Simulation summary

clean Si(100)-p(2×2) surface with asymmetric dimers, C atom (in CO; bonded to O, and to Si of the surface) of reacted Mo(CO)6 (split into C5MoO5 (on Si) and CO (on Si)), adsorbed at an areal density of 0.85/nm²
functional: r²SCAN ΔSCF on r²SCAN+rVV10 geometries
remark: not checked against measurements; other products may be lower; less sure, as electrons probably drifted into a level that the hole pulls down
core-level C 1s binding-energy shift (relative to C bonded to O and Mo in gaseous hexacarbonylmolybdenum): -1.65 eV
final-state (screening) part of the C 1s shift (relative to C bonded to O and Mo in gaseous hexacarbonylmolybdenum): -2.97 eV

bare, unpassivated (110) NiAl, C atom (bonded to 2 O and C) of intact adsorbed acetic acid, adsorbed at an areal density of 1.08/nm²
functional: PBEsol ΔSCF on r²SCAN+rVV10 geometries
remark: not checked against measurements; at best metastable, as a reacted form is lower
vacuum-referenced C 1s binding-energy shift (work function of the adsorbate-free surface added) vs. gas-phase AcOH (C bonded to 2 O and C): -2.60 eV

bare (010) surface of NiSi (space group Pnma, b < a and b < c), C atom (in C2H5; bonded to 2 H and C, and to Si of the surface) of reacted AlEt3 (split into C4H10Al (on Ni) and C2H5 (on Si)), adsorbed at an areal density of 0.89/nm²
functional: r²SCAN ΔSCF on r²SCAN+rVV10 geometries
remark: not checked against measurements; the thin slab distorts; the surface is metastable, as it has a lower form; other products may be lower
core-level C 1s binding-energy shift (relative to C bonded to 2 H, C and Al in gaseous AlEt3, after adding the adsorbate-free surface's work function): -0.83 eV
initial-state part of the C 1s shift (relative to C bonded to 2 H, C and Al in gaseous AlEt3, after adding the adsorbate-free surface's work function): 1.49 eV
final-state (screening) part of the C 1s shift (relative to C bonded to 2 H, C and Al in gaseous AlEt3, after adding the adsorbate-free surface's work function): -2.32 eV

beta-gallium oxide, complex formed by a substitutional C impurity at the O site and H in an interstitial position (C(O)–H(i)), charge +1, on the O site with 3 Ga at 1.84 to 1.94 Å, atom: C with 1 O at 1.61 Å and 3 Ga at 1.93 to 1.98 Å, part of the defect
functional: HSE06 ΔSCF on r²SCAN geometries
remark: such values missed their lab check
C 1s core-level shift with respect to the carbon interstitial in the +4 charge state: -8.32 eV

Ir(111), with a quarter layer of O in fcc hollows (2×2), C atom (bonded to H and 2 C, and to Ir of the surface; C-C 1.42 to 1.49 Å, C-surface Ir 2.23 Å) of intact adsorbed pyrrole, coverage 0.98 per nm²
functional: RPBE ΔSCF on r²SCAN+rVV10 geometries
remark: not checked against measurements; a bond of the surface opens
core-level C 1s binding-energy shift (relative to C bonded to H and 2 C in gaseous pyrrole, after adding the adsorbate-free surface's work function): -0.09 eV

clean amorphous InGaZnO4 surface, C atom (in C2H5Zn; bonded to 3 H and C) of reacted ZnEt2 (split into C2H5Zn (on O) and C2H5 (on In)), adsorbed at an areal density of 0.86/nm²
functional: r²SCAN ΔSCF on r²SCAN+rVV10 geometries
remark: not checked against measurements; one small patch, and a learned potential made the glass; other products may be lower
core-level C 1s binding-energy shift (relative to C bonded to 3 H and C in gaseous ZnEt2): -0.75 eV
initial-state part of the C 1s shift (relative to C bonded to 3 H and C in gaseous ZnEt2): 0.41 eV
final-state (screening) part of the C 1s shift (relative to C bonded to 3 H and C in gaseous ZnEt2): -1.16 eV

distorted form of the adsorbate-free c-TaN(100) surface, C atom (bonded to 2 O and C, and to N of the surface) of intact adsorbed acetic acid, adsorbed at an areal density of 0.65/nm²
functional: RPBE ΔSCF on r²SCAN+rVV10 geometries
remark: not checked against measurements; the thin slab distorts; the surface is metastable, as it has a lower form; the slab is probably too thin, so it may be 0.4 eV off; at best metastable, as a reacted form is lower
vacuum-referenced C 1s binding-energy shift (work function of the adsorbate-free surface added) vs. gas-phase AcOH (C bonded to 2 O and C): -3.04 eV

bare Mo(110), C atom (bonded to 2 C and F, and to 2 Mo of the surface) of intact adsorbed hexafluorobutadiene, coverage 0.89 per nm²
functional: PBEsol ΔSCF on r²SCAN+rVV10 geometries
remark: not checked against measurements; at best metastable, as a reacted form is lower
core-level C 1s binding-energy shift (relative to C bonded to 2 C and F in gaseous C4F6, after adding the adsorbate-free surface's work function): -3.35 eV

bare Ru(0001), C atom (in CH2O; bonded to 2 H and O, and to Ru of the surface) of the adsorbed product of the step OMe* → H2C=O* + H* (earlier: OMe is adsorbed alone), coverage 0.99 per nm²
functional: r²SCAN ΔSCF on r²SCAN+rVV10 geometries
remark: not checked against measurements; the product may have lower forms
core-level C 1s binding-energy shift (relative to C bonded to 3 H and O in gaseous MeOH, after adding the adsorbate-free surface's work function): -3.19 eV
initial-state part of the C 1s shift (relative to C bonded to 3 H and O in gaseous MeOH, after adding the adsorbate-free surface's work function): 0.99 eV
final-state (screening) part of the C 1s shift (relative to C bonded to 3 H and O in gaseous MeOH, after adding the adsorbate-free surface's work function): -4.18 eV

bare, unpassivated (100) MgO, C atom (bonded to 3 H and C) of intact adsorbed EtOH, adsorbed at an areal density of 0.71/nm²
functional: r²SCAN ΔSCF on r²SCAN+rVV10 geometries
remark: not checked against measurements
core-level C 1s binding-energy shift (relative to C bonded to 3 H and C in gaseous EtOH): -0.79 eV
initial-state part of the C 1s shift (relative to C bonded to 3 H and C in gaseous EtOH): 0.19 eV
final-state (screening) part of the C 1s shift (relative to C bonded to 3 H and C in gaseous EtOH): -0.98 eV

bare Co(0001), C atom (bonded to O and Mo; one of 3 alike) of intact adsorbed Mo(CO)6, coverage 1.19 per nm²
functional: RPBE ΔSCF on r²SCAN+rVV10 geometries
remark: not checked against measurements; at best metastable, as a reacted form is lower
C 1s core-level shift (work function of the adsorbate-free surface added) with respect to C bound to O and Mo in gaseous molybdenum hexacarbonyl: -2.61 eV

bare, unpassivated (10-10) AlN, C atom (in C6H18HfN3; bonded to 3 H and N; C-N 1.48 Å; one of 5 alike) of the adsorbed product of the step Hf(NMe2)4 → Hf(NMe2)3* + NMe2*, adsorbed at an areal density of 1.08/nm²
functional: PBEsol ΔSCF on r²SCAN+rVV10 geometries
remark: not checked against measurements; the product may have lower forms
C 1s XPS chemical shift vs. C bonded to 3 H and one N in gaseous tetrakis(dimethylamido)hafnium: -0.19 eV